Relaxed structures from a DFT study of interstitial H near the interface of ZrO2/SiO2 on Si(001)

They can include metastable forms and reference structures, such as a clean host or a free molecule. Learned potentials proposed many of the starting structures, and made any amorphous part.

A periodic cell (H5O130Si122Zr33, charge +1), relaxed in r2SCAN:
290
Lattice="10.8885 0 0 0 10.8885 0 1.0815 -0.3679 38.1182" pbc="T T T"
O 2.869 2.721 0.123
O 8.325 8.099 0.2
Si 4.038 3.854 0.318
Si 9.459 9.263 0.3
Si 4.104 9.379 0.445
Si 1.612 1.726 0.451
Si 7.199 6.97 0.525
Si 2 7.053 0.452
Si 7.507 1.796 0.59
Si 9.181 3.575 0.628
Si 2.836 0.046 1.646
Si 0.236 8.153 1.593
Si 8.479 0.018 1.738
Si 5.678 2.78 1.682
Si 8.309 5.382 1.821
Si 3.032 5.452 1.761
Si 5.636 8.194 1.772
Si 0.109 2.763 1.87
Si 4.274 1.379 3.008
Si 9.779 6.79 3.034
Si 1.534 9.536 3.037
Si 1.558 4.151 3.105
Si 7.034 9.573 3.077
Si 9.787 1.294 3.214
Si 6.93 4.104 3.188
Si 4.348 6.803 3.161
Si 5.632 0.028 4.415
Si 2.93 2.736 4.409
Si 2.916 8.188 4.419
Si 8.402 8.167 4.402
Si 8.354 2.705 4.466
Si 0.215 5.488 4.474
Si 0.256 10.841 4.525
Si 5.649 5.466 4.566
Si 1.608 1.372 5.823
Si 6.986 1.363 5.812
Si 4.253 4.08 5.833
Si 9.734 4.089 5.807
Si 1.571 6.844 5.814
Si 7.059 6.836 5.839
Si 4.288 9.542 5.796
Si 9.736 9.498 5.826
Si 8.365 -0.003 7.146
Si 2.954 0.017 7.193
Si 0.216 2.729 7.166
Si 5.64 2.73 7.169
Si 8.395 5.449 7.196
Si 2.913 5.471 7.167
Si 0.208 8.159 7.195
Si 5.664 8.191 7.172
Si 9.719 1.361 8.51
Si 1.564 4.115 8.526
Si 7.001 4.083 8.531
Si 4.296 6.809 8.526
Si 1.572 9.528 8.533
Si 7.03 9.547 8.538
Si 4.318 1.379 8.556
Si 9.747 6.808 8.57
Si 5.697 0.025 9.903
Si 11.059 -0.021 9.864
Si 8.35 2.707 9.886
Si 2.958 2.784 9.87
Si 5.651 5.446 9.896
Si 11.101 5.444 9.919
Si 2.953 8.18 9.891
Si 8.371 8.178 9.912
Si 1.565 1.381 11.108
Si 9.686 4.085 11.231
Si 4.356 9.536 11.232
Si 7.03 1.36 11.323
Si 4.32 4.104 11.308
Si 1.587 6.821 11.254
Si 6.992 6.817 11.258
Si 9.708 9.538 11.303
Si 2.971 0.087 12.437
Si 11.063 2.657 12.469
Si 2.967 5.514 12.64
Si 8.343 5.463 12.613
Si 11.112 8.175 12.616
Si 8.332 -0.036 12.734
Si 5.681 2.729 12.696
Si 5.683 8.183 12.666
Si 1.531 4.041 13.748
Si 1.672 9.61 13.782
Si 4.283 1.311 13.969
Si 9.787 1.328 13.967
Si 9.735 6.818 13.972
Si 7.017 4.122 14.068
Si 4.257 6.917 14.082
Si 7.001 9.485 14.193
Si 2.627 2.517 15.102
Si 10.943 5.187 15.111
Si 0.562 0.188 15.2
Si 8.734 2.975 15.229
Si 5.853 5.768 15.348
Si 3.28 8.769 15.255
Si 5.093 10.399 15.282
Si 8.239 7.851 15.496
O 1.572 1.392 15.657
O 9.851 4.089 15.727
O 7.061 6.767 15.81
H 0.848 5.816 16.191
O 3.065 3.337 16.439
O 8.179 2.204 16.564
O 11.197 10.245 16.598
H 5.366 -0.057 16.684
O 2.485 8.635 16.719
O 5.111 5.413 16.759
O 8.906 8.115 16.986
Si 1.283 9.355 17.562
Si 2.593 3.393 17.983
O 6.481 3.571 17.956
O 10.024 5.929 18.018
Si 7.866 2.74 18.055
O 1.069 3.99 18.104
Si 5.308 4.663 18.163
Si 9.781 7.519 18.224
O 11.221 8.253 18.27
O 2.67 1.908 18.597
O 9.23 3.491 18.556
O 3.824 4.217 18.678
Si 10.507 4.515 18.665
O 1.974 10.258 18.717
O 7.47 1.529 19.026
O 5.924 5.601 19.339
Si 2.065 0.76 19.536
O 8.998 7.753 19.66
O 0.566 1.265 19.929
O 6.649 10.116 20.029
O 10.746 4.775 20.242
Si 7.538 0.574 20.306
O 9.124 0.254 20.512
Si 6.372 5.212 20.845
O 2.943 0.577 20.884
Si 10.399 1.03 21.102
O 7.828 4.58 21.125
Si 9.197 8.017 21.25
Zr 5.968 8.824 21.34
O 5.298 4.156 21.489
O 6.344 6.673 21.57
O 10.377 8.979 21.605
O 7.075 1.236 21.701
O 3.263 5.758 21.738
Zr 9.734 4.482 21.844
O 10.033 2.417 21.932
O 4.122 8.243 21.983
O 9.341 6.62 22.124
O 7.85 8.599 22.068
O 2.857 3.146 22.201
Si 3.905 4.361 22.246
O 1.528 7.661 22.244
O 11.073 0.296 22.391
Si 3.005 7.173 22.459
O 5.339 10.318 22.631
Zr 3.16 1.026 22.794
O 11.306 4.82 23.205
Zr 0.675 9.227 23.182
Zr 7.585 6.64 23.375
O 2.569 9.962 23.366
Zr 6.585 0.866 23.595
O 4.891 1.965 23.672
O 1.625 1.813 23.83
O 3.869 4.58 23.908
O 6.471 5.015 23.921
Zr 10.438 1.547 24.019
O 8.862 4.876 24
O 8.417 2.005 24.082
O 3.33 7.188 24.131
O 5.883 7.62 24.126
Zr 1.862 3.833 24.218
Zr 4.43 9.201 24.205
Zr 10.423 6.021 24.815
O 11.453 7.84 24.773
O 10.632 10.617 24.828
O 8.719 7.458 24.862
O 6.248 10.145 24.954
Zr 7.531 3.626 25.129
Zr 5.035 5.938 25.071
O 3.729 0.311 25.186
O 10.985 3.098 25.331
O 6.59 1.677 25.639
O 1.378 5.473 25.563
Zr 4.54 2.211 25.819
O 2.714 3.041 26.002
O 5.6 4.019 26.055
Zr 2.126 7.321 26.111
O 3.72 8.747 26.132
O 6.697 6.279 26.447
O 3.753 6.014 26.625
O 8.601 9.767 26.625
O 9.776 5.999 26.706
Zr 6.802 -0.224 26.843
Zr 8.298 7.588 26.871
Zr 10.519 10.422 26.897
O 1.478 0.795 27.001
O 8.003 3.747 27.047
O 1.285 9.133 27.003
Zr 3.043 10.465 27.017
O 9.932 1.472 27.144
Zr 0.931 2.745 27.221
O 4.721 0.889 27.477
O 6.473 8.837 27.691
Zr 6.504 4.907 28.014
O 9.982 7.952 28.142
O 1.869 6.851 28.182
O 7.275 1.12 28.327
O 10.398 3.93 28.343
Zr 8.897 2.484 28.545
O 2.235 3.766 28.47
O 4.896 3.658 28.592
Zr 3.361 5.468 28.574
O 8.024 6.182 28.686
Zr 9.963 5.883 28.89
O 5.193 6.389 28.987
O 2.818 9.643 29.006
O 10.612 10.343 29.03
Zr 0.844 8.526 29.127
Zr 5.607 1.863 29.354
O 0.875 1.868 29.536
Zr 5.767 8.33 29.531
O 7.294 3.456 29.566
O 5.398 10.489 29.844
O 3.712 1.491 30.045
O 11.057 6.978 30.295
Zr 2.328 2.935 30.352
O 9.243 1.871 30.466
O 2.875 5.158 30.528
O 7.373 8.205 30.556
Zr 3.574 10.346 30.684
Zr 10.866 0.485 30.769
O 9.544 4.68 30.947
O 4.423 8.467 31.101
O 0.975 9.391 31.058
O 5.828 2.512 31.431
Zr 7.915 3.255 31.575
O 1.941 0.904 31.808
O 1.057 3.724 31.832
Si 7.681 8.416 32.126
Si 10.579 4.529 32.166
O 3.504 3.42 32.259
O 7.048 4.952 32.26
Zr 11.14 7.933 32.335
O 9.144 7.862 32.406
O 9.842 0.05 32.47
Zr 2.534 5.256 32.488
O 2.412 7.267 32.494
O 7.411 9.959 32.506
Si 4.828 2.63 32.708
O 7.803 1.717 32.823
O 11.265 5.844 32.82
O 3.208 9.874 32.906
O 6.483 7.597 32.96
Si 8.371 0.243 33.119
O 4.25 1.166 33.128
Si 2.745 0.514 33.185
O 4.706 5.954 33.165
Zr 4.112 8.016 33.166
O 9.78 3.614 33.28
Si 6.362 5.942 33.298
O 5.42 3.35 34.056
O 11.157 8.769 34.139
O 1.933 0.794 34.521
O 8.216 0.071 34.742
O 2.485 5.183 34.711
O 7.169 5.838 34.708
Si 9.959 3.45 34.938
O 3.414 7.641 35.037
H 2.866 4.392 35.145
O 11.495 2.898 35.287
O 8.759 2.515 35.441
O 9.229 7.476 35.436
O 3.411 2.696 35.515
O 9.619 4.924 35.495
Si 5.102 2.824 35.583
Si 10.712 8.165 35.562
O 6.159 1.579 35.719
Si 1.923 1.948 35.659
Si 8.461 6.067 35.685
Si 2.436 6.55 35.712
Si 7.781 1.249 35.761
O 11.79 6.981 35.858
O 5.421 3.831 36.818
O 10.809 9.217 36.814
O 1.89 1.242 37.105
O 2.825 5.911 37.137
O 7.839 6.002 37.179
O 8.132 0.792 37.255
H 5.822 9.574 37.34
H 10.736 3.632 37.412
O 4.098 7.873 38.087

A periodic cell (H5O130Si122Zr33, charge -1), relaxed in r2SCAN:
290
Lattice="10.8885 0 0 0 10.8885 0 1.0815 -0.3679 38.1182" pbc="T T T"
O 3.028 8.231 -0.001
O 2.949 2.755 0.338
O 8.357 8.153 0.268
Si 9.506 9.303 0.334
Si 1.676 1.756 0.436
Si 2.025 7.005 0.402
Si 7.263 6.967 0.476
Si 4.119 9.365 0.452
Si 7.479 1.851 0.598
Si 9.2 3.581 0.641
Si 4.08 3.894 0.608
Si 0.271 8.134 1.585
Si 2.86 0.044 1.654
Si 8.464 0.047 1.729
Si 5.661 8.163 1.748
Si 5.725 2.776 1.849
Si 8.332 5.39 1.835
Si 0.118 2.741 1.864
Si 2.988 5.494 1.892
Si 9.8 6.796 3.045
Si 1.553 9.529 3.039
Si 4.281 1.348 3.069
Si 7.035 9.567 3.066
Si 9.78 1.303 3.221
Si 1.525 4.138 3.155
Si 4.362 6.84 3.206
Si 6.982 4.138 3.266
Si 5.642 -0.001 4.45
Si 2.925 2.729 4.44
Si 8.409 8.171 4.404
Si 8.385 2.716 4.516
Si 0.197 5.484 4.514
Si 2.93 8.215 4.457
Si 0.255 10.835 4.519
Si 5.655 5.486 4.605
Si 1.598 1.364 5.841
Si 6.995 1.358 5.828
Si 1.579 6.843 5.829
Si 4.294 9.546 5.847
Si 9.741 9.498 5.835
Si 4.256 4.08 5.852
Si 9.741 4.094 5.866
Si 7.068 6.852 5.866
Si 2.948 0.021 7.221
Si 8.371 -0.007 7.163
Si 0.224 2.723 7.201
Si 5.642 2.725 7.184
Si 2.916 5.469 7.187
Si 8.388 5.454 7.23
Si 0.21 8.157 7.207
Si 5.669 8.19 7.209
Si 9.718 1.355 8.534
Si 4.315 1.383 8.577
Si 1.571 4.114 8.55
Si 6.994 4.079 8.554
Si 4.297 6.802 8.551
Si 9.749 6.81 8.591
Si 1.568 9.523 8.553
Si 7.035 9.55 8.562
Si 5.694 0.025 9.92
Si 11.056 -0.028 9.887
Si 8.344 2.702 9.904
Si 2.96 2.784 9.896
Si 5.645 5.437 9.922
Si 11.098 5.439 9.937
Si 2.948 8.174 9.909
Si 8.371 8.175 9.934
Si 1.562 1.377 11.127
Si 9.681 4.079 11.246
Si 4.352 9.533 11.245
Si 7.022 1.357 11.342
Si 4.316 4.099 11.337
Si 1.582 6.814 11.272
Si 6.99 6.81 11.276
Si 9.704 9.532 11.326
Si 2.967 0.081 12.453
Si 11.055 2.65 12.485
Si 8.336 5.452 12.629
Si 11.106 8.164 12.634
Si 5.674 2.721 12.72
Si 2.957 5.507 12.661
Si 5.675 8.177 12.678
Si 8.322 -0.044 12.75
Si 1.521 4.033 13.766
Si 1.667 9.6 13.792
Si 4.274 1.302 13.991
Si 9.778 1.319 13.98
Si 9.726 6.805 13.987
Si 7.009 4.114 14.088
Si 4.249 6.913 14.092
Si 6.991 9.476 14.206
Si 2.612 2.505 15.12
Si 10.932 5.175 15.132
Si 0.548 0.17 15.209
Si 8.721 2.957 15.248
Si 3.27 8.759 15.27
Si 5.085 10.389 15.301
Si 5.836 5.758 15.362
Si 8.226 7.84 15.503
O 1.557 1.376 15.661
O 9.841 4.072 15.733
O 7.045 6.758 15.818
H 0.84 5.806 16.206
O 3.039 3.322 16.454
O 8.165 2.176 16.57
O 11.18 10.221 16.597
H 5.363 -0.07 16.702
O 2.469 8.618 16.723
O 5.074 5.405 16.757
O 8.899 8.111 16.978
Si 1.266 9.337 17.573
O 6.449 3.555 17.908
Si 2.559 3.377 18.002
O 9.993 5.912 18.003
Si 7.831 2.721 18.062
O 1.037 3.979 18.099
Si 5.283 4.647 18.164
Si 9.758 7.503 18.228
O 11.207 8.225 18.262
O 9.198 3.477 18.543
O 2.632 1.892 18.607
O 3.798 4.203 18.678
Si 10.473 4.504 18.678
O 1.956 10.248 18.71
O 7.407 1.518 19.024
O 5.917 5.581 19.319
Si 2.037 0.74 19.56
O 8.962 7.753 19.638
O 11.419 1.23 19.931
O 6.6 10.093 20.021
O 10.718 4.773 20.239
Si 7.488 0.549 20.306
O 9.083 0.25 20.475
Si 6.362 5.204 20.838
O 2.92 0.549 20.888
Si 10.35 1.016 21.104
O 7.808 4.543 21.08
Si 9.166 8.016 21.235
Zr 5.924 8.814 21.369
O 5.268 4.156 21.456
O 6.351 6.675 21.531
O 10.369 8.958 21.556
O 7.034 1.208 21.698
O 3.222 5.74 21.699
O 10.003 2.415 21.907
Zr 9.702 4.47 21.86
O 4.064 8.216 21.854
O 9.295 6.608 22.08
O 7.837 8.614 22.06
O 2.844 3.12 22.17
Si 3.872 4.35 22.218
O 1.483 7.63 22.224
O 10.99 0.268 22.393
Si 2.969 7.164 22.415
O 5.273 10.314 22.637
Zr 3.148 1.004 22.816
O 11.288 4.821 23.179
Zr 11.524 9.199 23.177
O 2.525 9.927 23.331
Zr 7.571 6.662 23.376
Zr 6.557 0.837 23.609
O 4.874 1.964 23.652
O 1.585 1.792 23.786
O 6.447 5.034 23.842
O 3.832 4.583 23.87
Zr 10.406 1.514 24.046
O 8.39 1.973 24.042
O 8.844 4.873 23.964
O 5.848 7.649 24.048
O 3.317 7.201 24.083
Zr 1.832 3.814 24.198
Zr 4.371 9.21 24.224
Zr 10.408 6.002 24.822
O 8.734 7.463 24.828
O 11.448 7.811 24.762
O 10.624 10.577 24.81
Zr 5.003 5.938 25.023
O 6.21 10.121 24.957
O 3.683 0.296 25.128
Zr 7.486 3.614 25.067
O 10.965 3.1 25.298
O 1.37 5.451 25.55
O 6.562 1.663 25.606
Zr 4.514 2.19 25.797
O 5.574 4.014 25.945
O 2.69 3.011 25.952
Zr 2.115 7.288 26.133
O 3.702 8.742 26.14
O 6.694 6.271 26.347
O 3.754 6.009 26.592
O 8.577 9.762 26.568
O 9.762 5.993 26.698
Zr 8.283 7.593 26.851
Zr 10.49 10.406 26.901
Zr 6.759 10.601 26.857
O 1.453 0.779 26.95
O 7.997 3.756 26.952
O 1.257 9.106 26.995
O 9.908 1.469 27.071
Zr 2.984 10.431 27.056
Zr 0.906 2.729 27.219
O 4.712 0.809 27.397
O 6.544 8.759 27.71
Zr 6.481 4.902 27.928
O 9.943 7.948 28.126
O 7.273 1.118 28.234
O 1.877 6.85 28.188
O 10.362 3.939 28.318
O 4.881 3.613 28.404
O 2.219 3.724 28.414
Zr 8.886 2.477 28.508
Zr 3.335 5.427 28.61
O 7.953 6.243 28.642
Zr 9.895 5.872 28.898
O 5.2 6.33 28.957
O 2.722 9.698 29.036
O 10.562 10.34 28.981
Zr 5.562 1.85 29.189
Zr 11.673 8.509 29.151
O 7.3 3.52 29.447
O 11.674 1.862 29.472
Zr 5.874 8.209 29.586
O 5.458 10.421 29.722
O 3.662 1.461 29.888
Zr 2.263 2.901 30.335
O 10.992 6.921 30.263
O 9.167 1.826 30.399
O 2.903 5.018 30.486
Zr 3.703 10.342 30.658
Zr 10.781 0.46 30.766
O 7.337 8.063 30.796
O 9.46 4.639 30.97
O 4.464 8.449 31.03
O 5.812 2.408 31.146
O 11.632 9.348 31.051
Zr 7.824 3.246 31.515
O 1.791 0.881 31.77
O 1.015 3.715 31.778
O 3.486 3.251 32.234
Si 10.546 4.508 32.162
Si 4.818 2.379 32.435
O 6.861 4.715 32.4
O 2.352 7.205 32.4
Zr 11.111 7.888 32.407
Si 7.597 8.258 32.395
O 9.722 0.036 32.458
O 4.246 0.841 32.554
Zr 2.566 5.184 32.616
O 9.114 7.813 32.614
O 7.692 1.673 32.716
O 7.329 9.831 32.741
O 11.179 5.834 32.806
O 3.011 9.74 32.826
O 4.57 5.911 32.887
Si 8.266 0.229 33.145
Si 2.702 0.415 33.052
Zr 4.089 7.9 33.107
O 6.368 7.429 33.18
O 9.856 3.582 33.331
H 5.571 2.68 33.606
Si 6.232 5.645 33.592
O 11.294 8.818 34.177
O 2.304 0.971 34.476
O 7.648 5.844 34.522
O 2.385 5.257 34.595
O 8.14 0.277 34.782
O 5.496 4.695 34.76
Si 10.232 3.517 34.952
O 3.574 7.561 35.023
O 11.764 2.979 35.254
O 9.96 4.99 35.548
O 9.447 7.541 35.545
Si 2.263 2.149 35.605
O 6.409 2.264 35.569
O 9.116 2.553 35.579
O 3.732 2.872 35.569
Si 8.741 6.087 35.641
Si 10.906 8.249 35.628
Si 7.864 1.544 35.747
Si 5.28 3.461 35.743
Si 2.541 6.462 35.65
O 1.124 7.15 36.037
O 10.894 9.325 36.885
O 2.119 1.376 37.036
O 2.944 5.831 37.114
O 8.027 5.988 37.12
O 5.54 4.044 37.241
O 7.965 0.997 37.27
H 10.797 3.647 37.449
H 5.834 9.573 37.355

A periodic cell (H5O130Si122Zr33, charge -1), relaxed in r2SCAN:
290
Lattice="10.8885 0 0 0 10.8885 0 1.0815 -0.3679 38.1182" pbc="T T T"
O 2.902 2.694 0.199
Si 4.074 3.829 0.287
O 8.418 8.172 0.275
Si 2.077 7.01 0.36
Si 9.576 9.316 0.35
Si 4.169 9.367 0.431
Si 1.653 1.678 0.454
Si 7.329 6.983 0.491
Si 7.583 1.796 0.601
Si 9.272 3.553 0.653
Si 0.332 8.12 1.573
Si 2.902 0.021 1.654
Si 5.735 2.776 1.666
Si 3.09 5.44 1.735
Si 5.711 8.167 1.736
Si 8.546 0.029 1.778
Si 8.396 5.379 1.816
Si 0.175 2.725 1.901
Si 4.342 1.365 3.001
Si 9.862 6.782 3.029
Si 1.606 9.503 3.036
Si 1.628 4.138 3.098
Si 4.412 6.786 3.135
Si 7.091 9.552 3.068
Si 6.993 4.101 3.17
Si 9.845 1.287 3.255
Si 5.689 0.008 4.411
Si 2.993 2.72 4.404
Si 8.465 8.15 4.393
Si 2.987 8.166 4.415
Si 8.404 2.705 4.476
Si 0.28 5.469 4.472
Si 0.32 10.809 4.528
Si 5.706 5.453 4.553
Si 7.037 1.349 5.81
Si 1.664 1.355 5.818
Si 4.311 4.067 5.827
Si 9.789 4.083 5.812
Si 1.632 6.827 5.812
Si 7.114 6.823 5.83
Si 4.344 9.528 5.796
Si 9.79 9.479 5.828
Si 8.415 -0.018 7.145
Si 3.003 0 7.192
Si 0.266 2.71 7.163
Si 5.687 2.713 7.168
Si 8.443 5.437 7.197
Si 2.966 5.452 7.167
Si 0.259 8.138 7.194
Si 5.717 8.174 7.17
Si 9.764 1.346 8.511
Si 1.61 4.099 8.525
Si 7.045 4.068 8.53
Si 4.343 6.795 8.526
Si 1.616 9.514 8.532
Si 7.076 9.534 8.538
Si 4.36 1.367 8.557
Si 9.792 6.794 8.572
Si 5.736 0.011 9.902
Si 11.1 -0.038 9.867
Si 8.389 2.691 9.886
Si 2.996 2.767 9.874
Si 5.691 5.428 9.898
Si 11.139 5.424 9.919
Si 2.992 8.163 9.89
Si 8.411 8.162 9.915
Si 1.598 1.367 11.115
Si 9.72 4.069 11.234
Si 4.39 9.526 11.231
Si 7.063 1.346 11.324
Si 4.355 4.09 11.312
Si 1.622 6.804 11.252
Si 7.028 6.801 11.261
Si 9.744 9.522 11.307
Si 3.003 0.072 12.444
Si 11.09 2.64 12.476
Si 8.371 5.442 12.619
Si 2.996 5.498 12.644
Si 11.143 8.153 12.618
Si 8.36 -0.054 12.734
Si 5.711 2.712 12.702
Si 5.71 8.169 12.663
Si 1.555 4.029 13.754
Si 1.697 9.593 13.783
Si 4.308 1.3 13.981
Si 9.805 1.314 13.973
Si 9.76 6.799 13.976
Si 7.038 4.108 14.079
Si 4.278 6.913 14.08
Si 7.024 9.469 14.19
Si 2.643 2.503 15.113
Si 10.963 5.168 15.122
Si 0.577 0.165 15.198
Si 8.746 2.951 15.247
Si 3.298 8.761 15.269
Si 5.119 10.385 15.288
Si 5.862 5.758 15.352
Si 8.257 7.835 15.493
O 1.591 1.367 15.644
O 9.871 4.064 15.722
O 7.079 6.75 15.805
H 0.868 5.796 16.2
O 3.049 3.321 16.454
O 8.187 2.179 16.575
O 11.207 10.225 16.59
H 5.403 -0.075 16.687
O 5.088 5.423 16.746
O 2.5 8.637 16.728
O 8.924 8.116 16.97
Si 1.29 9.349 17.577
O 6.471 3.585 17.885
Si 2.571 3.384 18.003
O 10.015 5.923 18.001
Si 7.843 2.739 18.061
O 1.051 3.991 18.109
Si 5.296 4.665 18.155
Si 9.778 7.514 18.227
O 11.228 8.235 18.259
O 9.21 3.492 18.544
O 2.638 1.903 18.618
O 3.814 4.212 18.668
Si 10.487 4.517 18.685
O 1.965 10.263 18.723
O 7.396 1.557 19.039
O 5.917 5.595 19.318
Si 2.036 0.757 19.575
O 8.976 7.764 19.634
O 11.415 1.248 19.933
O 6.583 10.131 20.027
O 10.714 4.789 20.248
Si 7.478 0.582 20.319
O 9.073 0.276 20.47
Si 6.342 5.232 20.845
O 2.908 0.578 20.914
Si 10.339 1.039 21.102
O 7.79 4.577 21.098
Si 9.159 8.036 21.235
Zr 5.91 8.857 21.381
O 5.249 4.189 21.471
O 6.322 6.703 21.537
O 10.353 8.987 21.558
O 7.033 1.232 21.718
O 3.209 5.777 21.709
O 9.98 2.437 21.904
Zr 9.688 4.496 21.868
O 4.052 8.257 21.869
O 7.825 8.634 22.05
O 9.284 6.633 22.089
O 2.829 3.157 22.193
Si 3.857 4.389 22.238
O 1.474 7.674 22.222
O 10.975 0.297 22.396
Si 2.957 7.202 22.423
O 5.261 10.356 22.65
Zr 3.133 1.047 22.844
O 11.259 4.843 23.192
Zr 11.506 9.233 23.18
Zr 7.547 6.682 23.375
O 2.508 9.965 23.355
Zr 6.532 0.888 23.633
O 4.858 2.01 23.686
O 1.555 1.828 23.794
O 3.81 4.629 23.888
O 6.424 5.062 23.881
Zr 10.377 1.556 24.039
O 8.816 4.901 23.977
O 8.359 2.032 24.066
O 3.296 7.238 24.09
O 5.833 7.681 24.062
Zr 1.813 3.848 24.217
Zr 4.361 9.244 24.233
Zr 10.37 6.03 24.837
O 8.686 7.49 24.841
O 11.407 7.841 24.753
O 10.571 10.622 24.814
Zr 4.981 5.979 25.049
O 6.177 10.174 24.977
O 3.662 0.347 25.146
Zr 7.469 3.657 25.119
O 10.929 3.125 25.313
O 6.546 1.703 25.649
O 1.332 5.485 25.56
Zr 4.495 2.236 25.864
O 2.664 3.042 25.955
O 5.545 4.053 25.994
Zr 2.078 7.332 26.125
O 3.665 8.778 26.136
O 6.65 6.298 26.392
O 3.704 6.047 26.593
O 8.527 9.804 26.596
O 9.709 6.016 26.707
Zr 6.721 -0.212 26.888
O 1.401 0.818 26.943
Zr 8.233 7.627 26.863
Zr 10.44 10.45 26.905
O 7.953 3.781 27.022
O 1.211 9.148 26.978
Zr 2.947 10.483 27.024
O 9.855 1.507 27.127
Zr 0.861 2.762 27.239
O 4.666 0.857 27.451
O 6.461 8.819 27.697
Zr 6.436 4.915 27.982
O 9.898 7.983 28.119
O 1.822 6.885 28.171
O 7.226 1.159 28.308
O 2.218 3.721 28.399
O 10.331 3.977 28.358
O 4.857 3.622 28.477
Zr 8.847 2.511 28.576
Zr 3.28 5.458 28.6
O 7.915 6.263 28.671
Zr 9.857 5.914 28.915
O 5.148 6.352 28.961
O 2.7 9.726 28.99
O 10.53 10.37 28.99
Zr 11.643 8.545 29.133
Zr 5.543 1.879 29.356
O 11.66 1.891 29.472
O 7.23 3.507 29.551
Zr 5.8 8.255 29.556
O 5.409 10.511 29.8
O 3.642 1.52 29.997
O 10.941 6.996 30.27
Zr 2.216 2.975 30.365
O 2.705 5.097 30.439
O 9.153 1.877 30.465
Zr 3.589 10.372 30.638
O 7.326 8.179 30.704
Zr 10.802 0.502 30.756
O 4.371 8.457 30.942
O 9.393 4.688 30.995
O 11.702 9.418 31.025
O 5.748 2.521 31.394
Zr 7.796 3.285 31.606
O 1.828 0.925 31.792
O 0.909 3.736 31.785
O 3.385 3.384 32.209
Si 10.472 4.56 32.194
Si 7.615 8.392 32.283
O 9.746 0.029 32.418
O 6.926 4.878 32.416
Zr 11.098 7.987 32.402
O 2.205 7.35 32.459
Zr 2.446 5.295 32.582
O 4.33 5.993 32.611
O 9.097 7.925 32.572
Si 4.714 2.623 32.662
O 3.151 9.84 32.732
O 7.302 9.939 32.657
O 7.733 1.719 32.837
O 11.088 5.901 32.82
O 4.185 1.12 33.008
Zr 4.07 7.866 33.028
Si 8.315 0.249 33.132
Si 2.688 0.448 33.117
O 6.46 7.506 33.111
O 9.778 3.63 33.372
Si 6.61 5.889 33.631
O 5.354 3.26 34.019
O 11.3 8.906 34.183
O 1.973 0.658 34.525
O 7.984 5.843 34.494
O 2.39 5.229 34.593
H 5.583 5.681 34.635
O 8.34 0.143 34.767
Si 10.11 3.439 34.99
O 3.655 7.529 34.974
O 11.573 2.742 35.301
O 3.516 2.439 35.578
O 8.834 2.614 35.55
Si 5.122 2.763 35.553
Si 2.613 6.453 35.612
O 9.599 7.535 35.623
Si 11.019 8.317 35.642
O 6.266 1.598 35.731
Si 2.006 1.823 35.655
O 10.075 4.901 35.683
Si 8.945 6.078 35.732
Si 7.883 1.31 35.78
O 1.249 7.228 36.023
O 5.44 3.783 36.804
O 10.981 9.369 36.916
O 1.927 1.151 37.138
O 3.005 5.825 37.081
O 8.091 5.999 37.13
O 8.223 0.798 37.273
H 5.891 9.59 37.346
H 10.899 3.569 37.46
O 4.162 7.869 38.081
